Computed values

| compound | symmetry | system | functional | result |
|---|---|---|---|---|
| PtPd8Sn2 | Immm | - | DFT (r2SCAN) | unit-cell edge length a 4.127 Å; unit-cell parameter b 7.317 Å; unit cell dimension c 11.93 Å; mass density 11.84 g cm⁻³; average distance from each atom to its closest neighbor 2.706 Å; minimum nearest-neighbour distance 2.690 Å |
| Mg2CdZnO4 | Pm | Ag_Cd (site 1 of 2), 1 in 4 | DFT (r2SCAN) | unit-cell edge length a 5.792 Å; unit-cell parameter b 3.305 Å; unit cell dimension c 10.73 Å; average distance from the dopant site to its 4 nearest neighbors 2.192 Å; relative change in volume per atom -0.258 % |